Relaxed structures from a DFT study of the Ga vacancy at the Sb core of the 30° Shockley partial in GaSb (F-43m)

They can include metastable forms and reference structures, such as a clean host or a free molecule. Learned potentials proposed many of the starting structures, and made any amorphous part.

The defect in the dipole's cell (Ga287Sb288, charge -1), relaxed in r2SCAN:
575
Lattice="23.1983 -21.2788 1.0439 21.9976 21.2788 -0.9209 0 0 17.3492" pbc="T T T"
Sb 13.513 10.167 -0.405
Ga 16.035 11.044 -0.261
Ga 31.072 11.071 -0.305
Sb 18.576 6.611 -0.217
Sb 26.121 6.622 -0.168
Ga 21.088 7.493 -0.175
Ga 28.617 7.505 -0.222
Sb 21.076 10.154 -0.184
Sb 28.589 10.156 -0.223
Ga 23.584 11.039 -0.174
Sb 16.07 13.713 -0.226
Ga 26.097 14.591 -0.158
Ga 26.189 3.968 -0.112
Sb 23.595 13.699 -0.132
Ga 18.592 14.592 -0.149
Sb 26.135 17.247 -0.073
Sb 18.664 17.253 -0.055
Ga 21.188 18.153 -0.025
Ga 29.064 -3.096 0.258
Sb 34.229 -3.876 0.429
Ga 14.05 -3.108 0.36
Ga 11.607 -6.811 0.518
Ga 34.212 -6.565 0.527
Sb 11.636 -4.208 0.527
Sb 9.079 -7.578 0.653
Ga 6.625 -3.117 0.791
Ga 36.775 -3.037 0.927
Sb 6.675 -0.447 0.948
Ga 4.236 0.478 1.057
Sb 44.605 -0.458 1.188
Ga 42.128 0.446 1.253
Sb 4.575 3.12 1.304
Sb 36.94 -0.392 1.414
Ga 7.139 3.979 1.358
Sb 7.187 6.643 1.471
Ga 37.317 4.058 1.625
Sb 37.355 6.697 1.666
Ga 9.734 7.472 1.653
Ga 12.256 11.088 1.737
Sb 12.337 2.991 1.773
Sb 34.832 3.22 1.828
Sb 14.795 6.609 1.836
Ga 32.358 7.568 1.804
Sb 32.34 10.205 1.834
Ga 14.831 3.938 1.905
Sb 29.882 6.636 1.937
Ga 17.307 7.498 1.937
Sb 17.304 10.163 1.921
Sb 19.907 3.079 2.041
Ga 29.942 3.981 2.003
Sb 22.355 6.614 2.004
Ga 24.859 7.495 2.001
Sb 24.834 10.151 1.992
Ga 19.818 11.044 1.981
Ga 27.334 11.033 1.954
Sb 19.84 13.706 2.024
Sb 27.33 13.684 1.992
Ga 22.352 14.594 2.046
Sb 10.349 -0.693 2.092
Sb 32.521 -0.434 2.128
Sb 27.456 3.088 2.059
Ga 22.414 3.956 2.063
Sb 22.409 17.253 2.139
Ga 24.917 18.153 2.12
Sb 17.535 -0.457 2.232
Sb 25.124 -0.455 2.2
Ga 12.758 0.372 2.226
Ga 20.04 0.426 2.21
Ga 27.617 0.434 2.16
Ga 22.772 -17.267 2.349
Sb 20.266 -18.166 2.386
Sb 22.839 -14.611 2.432
Ga 25.353 -13.728 2.439
Ga 22.83 -6.64 2.439
Sb 22.766 -3.986 2.365
Ga 17.744 -3.101 2.396
Ga 25.269 -3.107 2.368
Ga 17.85 -13.705 2.499
Sb 17.853 -11.056 2.528
Sb 25.373 -11.068 2.472
Ga 20.353 -10.175 2.477
Ga 27.89 -10.19 2.513
Sb 20.329 -7.523 2.458
Sb 27.879 -7.529 2.488
Sb 15.275 -4.028 2.514
Sb 30.353 -3.979 2.471
Ga 32.863 -3.053 2.525
Ga 15.318 -6.668 2.557
Ga 30.395 -6.64 2.568
Ga 10.349 -3.28 2.643
Sb 32.946 -11.115 2.667
Ga 12.849 -10.215 2.673
Sb 12.834 -7.578 2.707
Sb 35.478 -7.506 2.73
Ga 34.811 0.707 2.663
Ga 7.825 -6.715 2.841
Sb 7.847 -4.078 2.905
Ga 38.01 -6.658 2.975
Ga 8.107 0.439 3.036
Sb 38.068 -3.994 3.069
Ga 40.617 -3.128 3.166
Sb 3.059 -0.458 3.23
Ga 0.587 0.454 3.295
Sb 40.894 -0.472 3.407
Ga 38.426 0.395 3.513
Sb 8.43 3.064 3.526
Sb 38.54 3.088 3.738
Ga 11.012 3.856 3.877
Sb 10.994 6.556 3.867
Ga 36.111 7.563 3.855
Sb 13.514 10.17 3.935
Ga 33.624 4.172 3.988
Sb 33.588 6.779 3.985
Ga 13.511 7.485 3.98
Ga 31.093 11.057 4.031
Sb 16.131 3.079 4.129
Sb 18.585 6.621 4.125
Ga 28.627 7.516 4.112
Sb 28.596 10.167 4.113
Ga 16.035 11.052 4.078
Sb 16.06 13.723 4.116
Sb 23.696 3.083 4.243
Sb 31.205 3.093 4.156
Ga 18.642 3.96 4.197
Ga 26.19 3.966 4.222
Sb 26.131 6.622 4.166
Ga 21.094 7.5 4.166
Sb 21.08 10.16 4.153
Ga 23.587 11.045 4.164
Sb 23.604 13.705 4.204
Ga 18.584 14.593 4.196
Ga 26.109 14.593 4.179
Ga 31.274 0.411 4.305
Sb 18.644 17.253 4.297
Sb 26.163 17.253 4.259
Ga 21.164 18.151 4.321
Sb 21.366 -0.452 4.37
Sb 28.803 -0.454 4.384
Ga 16.286 0.433 4.41
Ga 23.858 0.431 4.355
Sb 24.003 -18.161 4.513
Ga 26.529 -17.265 4.523
Ga 21.505 -3.103 4.525
Sb 13.795 -0.482 4.547
Ga 19.023 -17.27 4.572
Sb 26.602 -14.607 4.612
Ga 21.587 -13.724 4.609
Sb 21.602 -11.067 4.642
Ga 24.109 -10.184 4.636
Sb 24.09 -7.527 4.617
Ga 26.601 -6.651 4.641
Ga 19.076 -6.644 4.63
Sb 19.016 -3.992 4.561
Sb 26.543 -3.995 4.56
Ga 29.048 -3.099 4.6
Sb 19.085 -14.612 4.65
Ga 29.13 -13.729 4.672
Sb 29.161 -11.063 4.696
Ga 16.609 -10.184 4.715
Sb 16.586 -7.541 4.709
Ga 14.016 -3.124 4.668
Sb 14.12 -11.085 4.808
Ga 31.691 -10.189 4.809
Sb 31.701 -7.507 4.758
Sb 34.248 -3.88 4.762
Ga 11.557 -6.652 4.87
Ga 34.221 -6.568 4.859
Sb 11.529 -3.99 4.893
Sb 9.077 -7.575 4.991
Ga 6.678 -3.146 5.118
Ga 36.819 -3.08 5.243
Sb 6.907 -0.478 5.243
Ga 34.898 0.701 5.178
Ga 4.417 0.452 5.356
Sb 44.518 -0.459 5.565
Ga 42.04 0.448 5.643
Sb 4.6 3.112 5.632
Sb 37.183 -0.462 5.696
Ga 7.149 3.977 5.69
Sb 7.194 6.643 5.798
Ga 37.343 4.063 5.922
Sb 37.364 6.7 6.002
Ga 9.732 7.488 6.001
Sb 34.872 3.199 6.078
Ga 12.257 11.094 6.076
Sb 12.314 3.019 6.166
Sb 14.79 6.61 6.187
Ga 32.351 7.578 6.189
Sb 32.34 10.213 6.195
Ga 14.841 3.938 6.271
Ga 29.932 3.985 6.303
Sb 22.368 6.623 6.34
Sb 29.876 6.64 6.277
Ga 17.309 7.497 6.28
Ga 24.869 7.502 6.334
Sb 17.304 10.163 6.258
Sb 24.839 10.156 6.328
Ga 19.82 11.042 6.319
Ga 27.338 11.035 6.294
Sb 27.331 13.685 6.336
Sb 32.743 -0.378 6.408
Sb 19.936 3.089 6.385
Sb 27.448 3.088 6.4
Ga 22.434 3.967 6.404
Sb 19.845 13.703 6.358
Ga 22.356 14.593 6.38
Ga 24.927 18.157 6.445
Sb 17.645 -0.456 6.541
Ga 20.119 0.439 6.526
Ga 27.564 0.434 6.54
Sb 22.418 17.251 6.466
Sb 25.084 -0.458 6.562
Sb 20.249 -18.164 6.728
Ga 22.759 -17.265 6.692
Sb 22.766 -3.989 6.709
Ga 17.755 -3.108 6.72
Ga 25.266 -3.108 6.709
Sb 22.831 -14.609 6.772
Ga 17.858 -13.704 6.836
Ga 25.344 -13.719 6.778
Sb 25.373 -11.06 6.808
Ga 20.355 -10.175 6.818
Sb 20.328 -7.524 6.804
Sb 27.889 -7.516 6.823
Ga 22.829 -6.643 6.781
Sb 15.275 -4.01 6.826
Sb 30.376 -3.956 6.799
Ga 32.891 -3.014 6.845
Ga 12.581 0.419 6.768
Sb 17.858 -11.057 6.876
Ga 27.892 -10.179 6.852
Ga 15.326 -6.66 6.878
Ga 30.408 -6.622 6.896
Sb 32.945 -11.105 7.006
Ga 12.853 -10.22 6.978
Sb 12.843 -7.583 6.982
Sb 35.473 -7.502 7.072
Ga 7.827 -6.719 7.185
Ga 10.321 -3.253 7.17
Ga 38.003 -6.652 7.327
Sb 7.828 -4.08 7.279
Sb 38.049 -3.986 7.438
Ga 40.593 -3.115 7.519
Sb 3.113 -0.452 7.5
Ga 7.953 0.478 7.521
Ga 0.639 0.457 7.577
Sb 10.308 -0.661 7.778
Sb 40.772 -0.452 7.806
Sb 8.402 3.095 7.886
Ga 38.284 0.483 7.95
Sb 38.511 3.143 8.09
Sb 10.983 6.577 8.216
Ga 36.109 7.572 8.192
Ga 10.997 3.884 8.272
Ga 33.639 4.013 8.3
Sb 33.624 6.669 8.312
Ga 13.507 7.496 8.328
Sb 13.515 10.178 8.272
Ga 16.04 11.051 8.416
Ga 31.078 11.075 8.371
Sb 16.072 13.717 8.449
Sb 16.159 3.084 8.48
Sb 31.171 3.122 8.483
Ga 18.659 3.976 8.535
Sb 18.598 6.633 8.465
Sb 26.125 6.626 8.507
Ga 21.106 7.509 8.503
Ga 28.62 7.508 8.454
Sb 21.084 10.166 8.492
Sb 28.594 10.16 8.453
Ga 23.591 11.047 8.502
Sb 23.599 13.705 8.544
Ga 18.595 14.595 8.528
Ga 26.1 14.593 8.518
Ga 31.399 0.479 8.551
Sb 23.7 3.085 8.587
Ga 26.192 3.972 8.564
Sb 26.134 17.249 8.601
Sb 18.666 17.255 8.622
Sb 21.338 -0.45 8.736
Sb 28.905 -0.445 8.682
Ga 16.459 0.443 8.715
Ga 23.823 0.43 8.716
Ga 21.19 18.154 8.653
Sb 24.015 -18.16 8.841
Sb 14.015 -0.463 8.847
Ga 19.019 -17.269 8.919
Ga 26.538 -17.265 8.851
Sb 26.605 -14.607 8.94
Sb 19.004 -3.988 8.902
Sb 26.553 -3.985 8.896
Ga 21.495 -3.102 8.863
Ga 29.064 -3.096 8.931
Sb 19.083 -14.612 8.993
Ga 21.585 -13.723 8.951
Ga 29.133 -13.736 9.005
Sb 21.607 -11.066 8.981
Sb 29.16 -11.066 9.03
Ga 24.114 -10.182 8.976
Sb 24.099 -7.525 8.954
Ga 19.063 -6.641 8.97
Ga 26.609 -6.643 8.977
Ga 14.048 -3.125 9.008
Ga 16.595 -10.176 9.052
Ga 31.683 -10.175 9.143
Sb 16.566 -7.524 9.052
Sb 31.692 -7.497 9.095
Sb 34.229 -3.875 9.103
Sb 14.097 -11.058 9.151
Ga 11.619 -6.808 9.198
Ga 34.212 -6.562 9.2
Sb 11.636 -4.197 9.221
Sb 9.086 -7.573 9.33
Ga 6.626 -3.122 9.468
Ga 36.775 -3.037 9.601
Sb 6.678 -0.446 9.64
Ga 4.238 0.481 9.736
Sb 44.607 -0.458 9.87
Ga 42.129 0.445 9.933
Sb 4.577 3.125 9.979
Sb 36.937 -0.392 10.088
Ga 7.138 3.986 10.058
Sb 7.184 6.652 10.144
Ga 37.317 4.058 10.3
Sb 37.356 6.696 10.342
Ga 9.718 7.517 10.341
Ga 12.257 11.099 10.413
Sb 12.343 3.036 10.508
Sb 34.831 3.221 10.503
Sb 14.804 6.628 10.52
Ga 32.36 7.575 10.48
Sb 32.344 10.215 10.513
Ga 14.849 3.961 10.614
Sb 29.885 6.641 10.614
Ga 17.317 7.512 10.617
Sb 17.31 10.175 10.599
Ga 27.342 11.045 10.63
Sb 10.42 -0.647 10.71
Sb 19.931 3.091 10.731
Sb 27.457 3.09 10.736
Ga 22.43 3.969 10.743
Ga 29.942 3.984 10.679
Sb 22.367 6.625 10.682
Ga 24.868 7.506 10.677
Sb 24.843 10.161 10.668
Ga 19.824 11.052 10.658
Sb 19.845 13.713 10.701
Sb 27.342 13.696 10.668
Ga 22.357 14.599 10.723
Sb 32.518 -0.434 10.802
Ga 27.616 0.435 10.837
Sb 22.417 17.257 10.817
Ga 24.928 18.157 10.799
Sb 25.125 -0.453 10.879
Sb 17.607 -0.447 10.946
Ga 20.085 0.439 10.903
Ga 22.77 -17.267 11.025
Sb 22.768 -3.986 11.043
Ga 25.269 -3.105 11.043
Ga 12.825 0.437 11.039
Sb 20.266 -18.167 11.061
Sb 22.839 -14.611 11.108
Ga 25.352 -13.727 11.116
Sb 25.373 -11.068 11.147
Sb 20.331 -7.522 11.136
Ga 22.832 -6.64 11.113
Sb 30.352 -3.978 11.145
Ga 17.747 -3.098 11.066
Ga 17.851 -13.705 11.175
Sb 17.856 -11.056 11.206
Ga 20.355 -10.174 11.152
Ga 27.89 -10.188 11.19
Sb 27.879 -7.527 11.163
Ga 15.314 -6.628 11.231
Ga 30.395 -6.639 11.241
Sb 15.263 -3.972 11.201
Ga 32.862 -3.052 11.199
Sb 32.939 -11.084 11.339
Ga 10.363 -3.231 11.339
Ga 34.808 0.707 11.337
Ga 12.851 -10.197 11.353
Sb 12.836 -7.554 11.397
Sb 35.478 -7.498 11.404
Ga 7.838 -6.699 11.518
Sb 7.864 -4.059 11.581
Ga 38.011 -6.654 11.65
Sb 38.069 -3.991 11.745
Ga 8.155 0.468 11.696
Ga 40.618 -3.127 11.842
Sb 3.078 -0.455 11.914
Ga 0.599 0.455 11.974
Sb 40.891 -0.472 12.083
Ga 38.423 0.396 12.188
Sb 8.472 3.093 12.196
Sb 38.54 3.087 12.413
Sb 10.986 6.603 12.527
Ga 36.112 7.567 12.529
Ga 11.057 3.923 12.649
Sb 13.517 10.184 12.609
Ga 33.624 4.174 12.663
Sb 33.59 6.782 12.66
Ga 13.507 7.502 12.66
Ga 31.099 11.079 12.707
Sb 16.131 3.074 12.821
Sb 31.206 3.094 12.831
Sb 18.588 6.625 12.802
Sb 26.137 6.628 12.842
Ga 21.097 7.506 12.841
Ga 28.632 7.526 12.788
Sb 21.085 10.166 12.829
Sb 28.603 10.179 12.789
Ga 16.037 11.059 12.755
Ga 23.592 11.052 12.84
Sb 16.063 13.728 12.792
Sb 23.702 3.087 12.923
Ga 18.633 3.966 12.874
Ga 26.194 3.971 12.9
Sb 23.612 13.711 12.88
Ga 18.586 14.596 12.872
Ga 26.119 14.604 12.855
Sb 26.184 17.263 12.937
Ga 23.864 0.434 13.041
Ga 31.274 0.412 12.981
Sb 18.647 17.256 12.973
Ga 21.168 18.152 12.996
Sb 28.803 -0.454 13.06
Sb 21.378 -0.449 13.065
Ga 16.204 0.401 13.051
Sb 24.005 -18.16 13.187
Ga 19.023 -17.271 13.247
Ga 26.53 -17.264 13.2
Sb 19.008 -3.986 13.24
Sb 26.542 -3.994 13.236
Ga 21.498 -3.102 13.199
Sb 19.087 -14.613 13.325
Sb 26.604 -14.606 13.288
Ga 21.588 -13.723 13.285
Sb 21.603 -11.066 13.318
Ga 24.11 -10.183 13.312
Sb 24.09 -7.527 13.293
Ga 26.601 -6.65 13.317
Ga 19.075 -6.636 13.305
Ga 29.048 -3.099 13.277
Ga 14.026 -2.959 13.347
Ga 29.133 -13.73 13.354
Sb 29.161 -11.062 13.372
Ga 16.607 -10.172 13.383
Sb 16.582 -7.524 13.377
Sb 31.699 -7.5 13.435
Sb 34.247 -3.878 13.437
Sb 14.12 -11.078 13.482
Ga 31.687 -10.179 13.49
Ga 34.22 -6.565 13.535
Sb 13.695 -0.31 13.453
Ga 11.558 -6.584 13.551
Sb 11.551 -3.91 13.597
Sb 9.089 -7.549 13.671
Ga 6.702 -3.124 13.8
Ga 36.817 -3.079 13.918
Sb 6.976 -0.466 13.925
Ga 34.896 0.702 13.851
Ga 4.465 0.453 14.034
Sb 44.52 -0.458 14.236
Ga 42.04 0.449 14.316
Sb 4.608 3.114 14.304
Sb 37.182 -0.461 14.371
Ga 7.16 3.963 14.363
Sb 7.204 6.635 14.472
Ga 37.344 4.064 14.596
Sb 12.259 2.748 14.741
Sb 37.365 6.701 14.675
Ga 9.738 7.494 14.679
Sb 34.873 3.201 14.752
Sb 14.767 6.572 14.849
Ga 12.255 11.096 14.752
Ga 14.692 3.88 14.907
Ga 17.282 7.477 14.949
Ga 32.352 7.581 14.862
Sb 17.296 10.15 14.931
Sb 32.34 10.218 14.869
Ga 29.933 3.987 14.977
Sb 22.367 6.623 15.015
Sb 29.877 6.642 14.952
Ga 24.87 7.506 15.008
Sb 24.844 10.162 15.003
Ga 19.812 11.034 14.993
Ga 27.345 11.051 14.969
Sb 19.844 13.699 15.032
Sb 27.347 13.705 15.012
Sb 32.743 -0.377 15.083
Sb 19.925 3.085 15.059
Sb 27.45 3.089 15.076
Ga 22.426 3.965 15.078
Ga 22.355 14.591 15.054
Sb 22.423 17.252 15.14
Ga 24.933 18.158 15.119
Sb 25.088 -0.457 15.244
Sb 17.6 -0.448 15.204
Ga 20.085 0.431 15.205
Ga 27.567 0.434 15.219
Sb 20.251 -18.164 15.404
Ga 22.761 -17.265 15.367
Sb 22.833 -14.608 15.447
Sb 22.761 -3.988 15.383
Ga 17.728 -3.097 15.394
Ga 25.262 -3.109 15.384
Ga 17.858 -13.701 15.507
Ga 25.347 -13.719 15.454
Sb 17.856 -11.052 15.543
Sb 25.375 -11.06 15.484
Ga 20.355 -10.172 15.492
Ga 27.894 -10.18 15.53
Sb 20.325 -7.519 15.479
Sb 27.889 -7.517 15.5
Ga 15.32 -6.636 15.544
Ga 22.826 -6.641 15.456
Sb 15.246 -3.991 15.491
Sb 30.376 -3.957 15.476
Ga 32.891 -3.014 15.521
Ga 12.85 -10.207 15.648
Sb 12.839 -7.568 15.649
Ga 30.409 -6.623 15.576
Sb 32.944 -11.1 15.684
Sb 35.473 -7.5 15.747
Ga 7.845 -6.674 15.861
Ga 10.353 -3.087 15.877
Ga 38.002 -6.651 16.002
Sb 7.876 -4.03 15.962
Sb 38.048 -3.985 16.112
Ga 40.592 -3.115 16.192
Sb 3.124 -0.45 16.164
Ga 8.072 0.426 16.222
Ga 0.646 0.456 16.246
Sb 10.535 -0.502 16.546
Sb 40.771 -0.451 16.478
Ga 38.283 0.484 16.624
Sb 8.402 3.073 16.554
Sb 38.512 3.144 16.764
Ga 11.029 3.82 16.804
Sb 10.992 6.533 16.87
Ga 36.109 7.572 16.863
Ga 33.64 4.012 16.974
Sb 33.624 6.669 16.984
Ga 13.497 7.482 16.986
Sb 16.097 3.051 17.106
Ga 31.402 0.479 17.227
Sb 31.173 3.122 17.157
Ga 18.608 3.945 17.195
Sb 13.806 -0.521 17.324
Ga 16.294 0.394 17.344
Sb 23.694 3.081 17.26
Sb 21.323 -0.452 17.408
Sb 28.909 -0.445 17.358
Ga 23.814 0.428 17.392
Sb 24.018 -18.16 17.515
Ga 26.544 -17.267 17.522
Ga 21.485 -3.105 17.537
Ga 19.02 -17.266 17.593
Sb 26.61 -14.608 17.614
Ga 21.586 -13.723 17.625
Sb 24.098 -7.523 17.628
Ga 19.057 -6.637 17.646
Sb 18.992 -3.984 17.571
Sb 26.553 -3.985 17.57
Sb 19.082 -14.608 17.665
Ga 29.141 -13.742 17.676
Sb 21.606 -11.065 17.655
Sb 29.163 -11.072 17.706
Ga 16.594 -10.176 17.72
Ga 24.113 -10.181 17.651
Sb 16.562 -7.526 17.713
Ga 26.609 -6.643 17.652
Sb 14.096 -11.059 17.817
Ga 31.687 -10.183 17.825
Sb 31.694 -7.503 17.775
